At the rev-vdW-DF2 level, the reaction Ru(acac)2(CO)2(g) + 2 BH3(g) → Ru(s) + 2 BH2OC(CH3)(CHC(CH3)(O))(g) + 1/2 C2H4(g) + CO2(g) (acac: acetylacetonate) (remark: this method missed its lab check, putting depositions too far uphill) shows a ΔE_rxn (electronic) of -4.14 eV, a reaction free energy at 200 °C with each gas at 1 bar of -4.19 eV, a reaction free energy at 300 °C with each gas at 1 bar of -4.24 eV and a reaction free energy at 400 °C with each gas at 1 bar of -4.29 eV.
According to HSE06 on r²SCAN geometries, an O atom (neighbours Zn at 1.87 Å (which has 4 O), In at 2.03 Å (4 O), In at 2.05 Å (5 O); 2.51 Å from the defect) at an O vacancy holding one H (charge +1; as H on metal; the missing O was bonded to 3 In; nearest metals In at 2.2 Å, In at 2.2 Å, In at 3.0 Å, Zn at 3.2 Å and In at 3.7 Å) in reduced-density amorphous InGaZnO4 (ρ = 4.75 g cm⁻³) (remark: such values missed their lab check; a learned potential made the glass) has a nuclear quadrupole coupling constant C_Q of ¹⁷O of 5.77 MHz and an electric-field-gradient (EFG) asymmetry η of 0.51.
According to r²SCAN+rVV10//rev-vdW-DF2, C2H2 adsorbed on the O-precovered Al-terminated θ-CuAl2(001) surface (13.7 O atoms/nm²) (1.46 nm² cell) (remark: the same calculation in rev-vdW-DF2 missed its lab check on clean surfaces; the surface itself rearranges; the layer rearranges into a lower form than its reference; an adsorbed state may be short-lived; the layer has a lower arrangement that the search missed; may include a further rebuilding of the surface) has an E_ad (negative = bound) of -1.78 eV and a change in adsorption energy relative to the clean surface (positive = weaker binding) of 0.69 eV.
At the HSE06 + one-dimensional multiphonon theory level, P incorporated on the N sublattice in β-silicon nitride (space group P6_3/m) (on the N site with 3 Si neighbours at a mean 1.73 Å, net spin 0 μB at charge +2 and 1 μB at charge +1) (remark: one charge is never the lowest (negative U); such values missed their lab check badly, and real capture can be far faster) shows a σ_p(T = 300 K) for direct multiphonon capture of a hole at a defect of charge +1 of 6.3e-18 cm², a σ_p(T = 150 K) for direct multiphonon capture of a hole at a defect of charge +1 of 4.7e-19 cm², a σ_p(T = 450 K) for direct multiphonon capture of a hole at a defect of charge +1 of 2e-17 cm², a hole trapping coefficient at 300 K via direct multiphonon emission, trap charge state +1 prior to capture of 7.3e-11 cm³/s and an activation energy of the hole capture cross section near 300 K for charge state +1 of 0.08 eV.
At the r2SCAN level, Mo at the Σ11 (113)[1-10] symmetric tilt grain boundary in fcc Cu (1.18 solute atoms per nm²) (remark: this method missed its lab check) shows a most negative segregation energy among the sites, from the most stable site in bulk Cu (negative = attractive) of -0.19 eV.
According to r2SCAN, W at the bcc Mo Σ13 (510)[001] symmetric tilt boundary (substituting on the most open Mo site, one solute atom per 0.76 nm²) (remark: this method missed its lab check) has an impurity segregation energy with respect to the substitutional position in bulk Mo (negative = attractive) of 0.09 eV.
According to r²SCAN+rVV10, a free-standing (01-12) film of 8 cation layers cut from α (corundum, R-3c) Al2O3 (indexed on a 4.8 × 4.8 × 13.0 Å cell, with 1 HF taken up on each face per 24 Å² cell) (remark: the same calculation in HSE06 missed its lab check; sensitive to the arrangement of H; the k-mesh can miss a band edge) has an average bulk-referenced IP of the two surfaces of 8.70 eV.
According to PBEsol ΔSCF on r²SCAN+rVV10 geometries, a C atom (bonded to O and Ru, and to 2 Ru and Al of the surface; one of 3 alike) of intact adsorbed tricarbonyl(1,3-cyclohexadiene)ruthenium on bare RuAl(110) surface (coverage 1.00 per nm²) (remark: its lab check passed, but had no case like this) has a C 1s binding energy (referenced to the Fermi level, calibrated to one measured line) of 285.63 eV.